compound & system & method & remark & initial-state Zn 1s core-level binding energy shift relative to the Zn average in the defect-free film [eV] & initial-state Zn 1s core-level shift (CLS) from the same atom's binding energy in the pristine structure [eV] \\
\hline
amorphous InGaZnO4 of low density (5.53 g/cm³) & Zn atom (bonded to 4 O; 3.97 Å from the defect) at interstitial H (charge +1; as a hydroxyl; nearest metals In at 2.6 Å, In at 2.6 Å, Zn at 2.8 Å, Ga at 3.0 Å and Ga at 3.0 Å) & r²SCAN & not checked against measurements; a learned potential made the glass; without the cell's charged background, about 0.2 eV higher per unit of positive charge; with the core hole its sign may differ & 0.26 & 0.08 \\